Computed values

At the r2SCAN with HSE06 band edges level, Co on Hf's site in SrHfO3 (space group Pnma) (in the growth that favours it most) shows an E_form at the VBM (q = -3) of 11.40 eV.

At the r2SCAN + spin-orbit coupling level, hole transport in BaCaAlF7 (space group P2/c) (remark: The holes are so heavy that they may hop rather than move in bands, which the calculation assumes) shows a maximum PF/τ at 300 K of 1.0 ×10¹⁰ W/(m K² s), a maximum PF/τ at 600 K of 0.70 ×10¹⁰ W/(m K² s) and a maximum PF/τ at 900 K of 1.2 ×10¹⁰ W/(m K² s).

According to DFT-r2SCAN, HfTa(PO4)3 (space group R3c) (temperature: 300 K) has a median group velocity of heat-carrying phonons of 2.6 km s⁻¹.

According to r2SCAN + spin-orbit coupling, hole transport in ScNiSi3 (space group Cmmm) (remark: The undoped crystal's own electrons and holes change the coefficient by 10 μV/K or more up to 10²¹ per cm³ at 300 K, up to 10²¹ at 600 K and up to 10²¹ at 900 K, and the second set's often at heavier doping and lower temperature too. Those values hang on the overlap, and on giving electrons and holes the same relaxation time) has a thermopower at 600 K for a doping level of 1e+18 cm⁻³ of 5 uV/K, a thermopower at 600 K for a doping level of 1e+19 cm⁻³ of 5 uV/K, a thermopower at 600 K for a doping level of 1e+20 cm⁻³ of 5 uV/K and a thermopower at 600 K for a doping level of 1e+21 cm⁻³ of 4 uV/K.

According to r2SCAN+U+rVV10 shifted to the HSE06 gap, EuFe2Br8 (space group C2/m) has an α_dir(589 nm) of 6.8 per μm.

At the DFT-HSE06 level, Br on Se's site in Cu3POSe3 (space group Cm) (site 4b at 0.03 0.26 0.84) shows a (+1/-1) transition level above the valence band of 0.20 eV and a (+1/-1) transition level below the conduction band of 1.07 eV.

According to r2SCAN with HSE06 band edges, Pm on In's site in bixbyite In2O3 (space group Ia-3) (site 24d at 0.28 0 0.25, in the growth that favours it most) (remark: further charges may be stable) has an E_form at the VBM (q = 0) of 0.72 eV.

At the DFT-HSE06 level, Er (space group P63/mmc) (remark: 4f moments left out) shows a net magnetization of 0.67 μB per atom. Experiment gives it a saturation moment per atom of 9.1 μB.